Calculated properties

Compound, Symmetry, Theory, Magnetic moment [μB/atom], experiment
FeNiCu2, Pmm2, r2SCAN, 0.00, -
MnSnF4, I41md, r2SCAN+U, 0.00, -
YCoBC, P4/nmm, r2SCAN, 0.00, -
TlMnAlF6, P312, r2SCAN+U, 0.56, -
FePd3, I4/mmm, r2SCAN, 1.10, "FePd3 (Cu3Au type, Pm-3m): saturation moment per atom = 1 μB (approximate value)"
CeAgMnF6, P-31c, r2SCAN+U, 0.67, -
CsRb2VCl6, P21/m, r2SCAN+U+rVV10, 0.00, -
Ti8Co3Al4, P-4m2, r2SCAN, 0.35, -
V8Al4CN3, P-3m1, r2SCAN, 0.00, -
FeGa4, Im-3m, r2SCAN, 0.37, -
Rb4LaCe3Te8, R-3m, r2SCAN+rVV10, 0.06, -
C30H24Cl2CuN4O2, P-1, r2SCAN+rVV10, 0.02, -
MnIr2Te6, C2/m, r2SCAN, 0.34, -
Sc2CrAl3, P63/mmc, r2SCAN, 0.53, -
NaCrVSe4, Pm, r2SCAN, 0.57, -
Gd4Se3S4, C2/m, r2SCAN+rVV10, 0.00, -
Cs3CeCu2Br9, P-3m1, r2SCAN+rVV10, 0.10, -
C4H12CoN2O6S2, P2_1/c, r2SCAN+rVV10, 0.00, -
C8H12CuN6O8, P21/c, r2SCAN+rVV10, 0.00, -
Na4Co7(PO4)6, Cm, r2SCAN+U, 0.00, -
CsBa2Cr2H11, I4/mmm, r2SCAN, 0.00, -
NpCl5, I4/m, r2SCAN+rVV10, 0.00, -
SrAcNiO4, I4mm, r2SCAN+U, 0.14, -
LiTl2CoF6, Immm, r2SCAN+U, 0.00, -